PET-OMat-S (machine-learned potential) predicts that tetragonal strontium carbide in I4/mmm, no. 139 (+0.5% biaxial strain in the (100) plane) has an energy relative to the unstrained cell of 0.439 meV/atom and a mean in-plane stress, positive in tension of 0.689 GPa. AM05 gives KRb3Pt2H4 in #115 (-2.4% uniaxial deformation along [100], cell otherwise fixed) an energy relative to the unstrained cell of 1.699 meV/atom and a uniaxial stress, positive in tension of -0.780 GPa.